Calculated properties

A Zn atom (neighbours O at 1.90, 1.97, 2.01 and 2.15 Å; nearest metal Zn at 2.70 Å; 2.72 Å from the defect) at an O vacancy (charge +2; the missing O was bonded to 4 Zn; nearest metals Zn at 1.7 Å, Zn at 2.4 Å, Zn at 2.7 Å, Zn at 2.9 Å and In at 3.1 Å) in indium zinc oxide (amorphous, 1 In per 5 Zn) was studied in LAK ΔSCF on r2SCAN geometries (remark: not checked against measurements; a learned potential made the glass; includes a lasting rearrangement of the glass; without the cell's charged background, about 0.2 eV higher per unit of positive charge), where its Zn 2p core-level shift (CLS) from the mean Zn binding energy in the pristine film equals 0.71 eV. A Zn atom (neighbours O at 2.00, 2.05, 2.06 and 2.07 Å; H at 1.71 Å; nearest metal In at 3.08 Å; 1.71 Å from the defect) at an O vacancy with one H 2.9 Å away (charge -1; as H on metal; the missing O was bonded to 1 In, 1 Ga and 2 Zn; the metals nearest to the vacant site are Ga at 1.7 Å, In at 1.9 Å, Zn at 2.2 Å, Zn at 2.3 Å and In at 3.6 Å) in amorphous In-Ga-Zn oxide (In:Ga:Zn = 3:2:1) was studied in HSE06 ΔSCF on r2SCAN geometries (remark: not checked against measurements; a learned potential made the glass; it may ionize in a larger cell; metals trap two of the electrons, and in HSE06 such forms are almost never as stable as charge +1; without the cell's charged background, about 0.2 eV higher per unit of positive charge), where its Zn 2p core-level shift (CLS) from the mean Zn binding energy in the pristine film equals -0.42 eV. Within r2SCAN ΔSCF, a Zn atom (neighbours O at 1.92, 1.93, 2.00 and 2.08 Å; nearest metal Zn at 2.96 Å; 2.37 Å from the defect) at interstitial H (charge +1; as a hydroxyl; nearest metals Zn at 2.4 Å, Ga at 2.4 Å, Zn at 2.6 Å, In at 2.7 Å and Ga at 2.8 Å) in amorphous oxide with a metal composition of In:Ga:Zn = 1:1:4 (remark: not checked against measurements; a learned potential made the glass; includes a lasting rearrangement of the glass; without the cell's charged background, about 0.2 eV higher per unit of positive charge) is found to have a Zn 2p core-level shift (CLS) from the mean Zn binding energy in the pristine film of 0.59 eV. Within LAK ΔSCF on r2SCAN geometries, a Zn atom (with a share of the trapped electrons; neighbours O at 1.98, 2.01 and 2.04 Å; nearest metal In at 2.56 Å; 1.89 Å from the defect) at an O vacancy holding one H (charge -1; as H on metal; the missing O was bonded to 2 In and 2 Zn; nearest metals Zn at 1.9 Å, In at 1.9 Å, Zn at 2.4 Å, In at 2.6 Å and Zn at 3.0 Å) in amorphous In-Zn oxide (In:Zn = 1:2) (remark: not checked against measurements; a learned potential made the glass; it may ionize in a larger cell; metals trap two of the electrons, and in HSE06 such forms are almost never as stable as charge +1; without the cell's charged background, about 0.2 eV higher per unit of positive charge) is found to have a Zn 2p core-level shift (CLS) from the mean Zn binding energy in the pristine film of -0.24 eV. A metal with a share of the trapped electrons at an O vacancy holding one H (charge -1; with two electrons trapped on metals) in amorphous oxide with a metal composition of In:Ga:Zn = 1:4:1 was studied in r2SCAN ΔSCF (remark: not checked against measurements; a learned potential made the glass; without the cell's charged background, about 0.2 eV higher per unit of positive charge; some sites may ionize in a larger cell; some sites include a lasting rearrangement of the glass; most sites are probably less stable than at charge +1), where its highest zinc 2p binding-energy shift among the 4 sites occupied by zinc, with that element's mean in the defect-free film taken as zero equals 0.40 eV. Within HSE06 ΔSCF on r2SCAN geometries, a Zn atom (neighbours O at 1.90, 1.91, 2.05 and 2.09 Å; nearest metal Zn at 2.88 Å; 2.42 Å from the defect) at interstitial H (charge +1; as a hydroxyl; nearest metals Zn at 2.3 Å, Zn at 2.4 Å, Zn at 2.8 Å, Zn at 2.9 Å and In at 2.9 Å) in amorphous In-Ga-Zn oxide (In:Ga:Zn = 1:3:6) (remark: not checked against measurements; a learned potential made the glass; without the cell's charged background, about 0.2 eV higher per unit of positive charge) is found to have a Zn 2p core-level shift (CLS) from the mean Zn binding energy in the pristine film of -0.05 eV. A Zn atom (with a share of the trapped electrons; neighbours O at 1.97, 2.04 and 2.36 Å; nearest metal Zn at 2.51 Å; 1.59 Å from the defect) at an O vacancy with one H 2.2 Å away (charge -1; as H on metal; the missing O was bonded to 1 In and 3 Zn; the metals nearest to the vacant site are Zn at 1.6 Å, In at 1.9 Å, Zn at 2.1 Å, Zn at 2.2 Å and Zn at 3.2 Å) in indium zinc oxide (amorphous, 1 In per 3 Zn) was studied in r2SCAN ΔSCF (remark: not checked against measurements; a learned potential made the glass; the structure isn't a minimum in HSE06; it may ionize in a larger cell; metals trap two of the electrons, and in HSE06 such forms are almost never as stable as charge +1; without the cell's charged background, about 0.2 eV higher per unit of positive charge), where its Zn 2p core-level shift (CLS) from the mean Zn binding energy in the pristine film equals 0.25 eV. Within r2SCAN ΔSCF, a Zn atom (with a share of the trapped electrons; neighbours O at 1.87, 2.13 and 2.18 Å; nearest metal Ga at 2.48 Å; 1.41 Å from the defect) at an O vacancy (charge 0; the missing O was bonded to 1 Ga and 2 Zn; nearest metals Zn at 1.4 Å, Ga at 1.7 Å, Zn at 1.9 Å, Ga at 3.1 Å and Ga at 3.4 Å) in gallium zinc oxide (amorphous, 1 Ga per 1 Zn) (remark: not checked against measurements; a learned potential made the glass) is found to have a Zn 2p core-level shift (CLS) from the mean Zn binding energy in the pristine film of 0.31 eV. Within LAK ΔSCF on r2SCAN geometries, a Zn atom (neighbours O at 1.92, 1.94 and 1.95 Å; H at 1.65 Å; nearest metal In at 2.90 Å; 1.65 Å from the defect) at an O vacancy holding one H (charge +1; as H on metal; the missing O was bonded to 3 In and 1 Zn; nearest metals Zn at 1.8 Å, In at 2.2 Å, In at 2.3 Å, In at 2.8 Å and In at 2.9 Å) in amorphous In-Zn oxide (In:Zn = 1:1) (remark: not checked against measurements; a learned potential made the glass; without the cell's charged background, about 0.2 eV higher per unit of positive charge) is found to have a Zn 2p core-level shift (CLS) from the mean Zn binding energy in the pristine film of 0.46 eV. A Zn atom (neighbours O at 1.90, 1.97 and 2.02 Å; H at 1.64 Å; nearest metal Zn at 2.72 Å; 1.64 Å from the defect) at an O vacancy with one H 2.3 Å away (charge -1; as H on metal; the missing O was bonded to 1 In, 1 Ga and 1 Zn; the metals nearest to the vacant site are Ga at 1.6 Å, In at 1.8 Å, Zn at 2.6 Å, Zn at 2.9 Å and Ga at 3.4 Å) in amorphous oxide with a metal composition of In:Ga:Zn = 2:1:1 was studied in LAK ΔSCF on r2SCAN geometries (remark: not checked against measurements; a learned potential made the glass; metals trap two of the electrons, and in HSE06 such forms are almost never as stable as charge +1; without the cell's charged background, about 0.2 eV higher per unit of positive charge), where its Zn 2p core-level shift (CLS) from the mean Zn binding energy in the pristine film equals -0.53 eV. Within LAK ΔSCF on r2SCAN geometries, a Zn atom (neighbours O at 1.92, 1.95 and 2.16 Å; H at 1.58 Å; nearest metal Ga at 2.84 Å; 1.58 Å from the defect) at an O vacancy holding one H (charge -1; as H on metal; the missing O was bonded to 2 Ga and 1 Zn; nearest metals Ga at 1.5 Å, Ga at 1.5 Å, Zn at 2.0 Å, Zn at 3.8 Å and In at 3.8 Å) in amorphous InGaZnO4 (remark: not checked against measurements; a learned potential made the glass; metals trap two of the electrons, and in HSE06 such forms are almost never as stable as charge +1; without the cell's charged background, about 0.2 eV higher per unit of positive charge) is found to have a Zn 2p core-level shift (CLS) from the mean Zn binding energy in the pristine film of 0.08 eV. A Zn atom (with a share of the trapped electrons; neighbours O at 1.89 and 1.93 Å; nearest metal Ga at 2.45 Å; 1.57 Å from the defect) at an O vacancy (charge 0; the missing O was bonded to 1 Ga and 2 Zn; nearest metals Zn at 1.6 Å, Zn at 1.6 Å, Ga at 1.6 Å, Zn at 3.2 Å and Zn at 3.4 Å) in gallium zinc oxide (amorphous, 1 Ga per 5 Zn) was studied in LAK ΔSCF on r2SCAN geometries (remark: not checked against measurements; a learned potential made the glass), where its Zn 2p core-level shift (CLS) from the mean Zn binding energy in the pristine film equals 0.33 eV.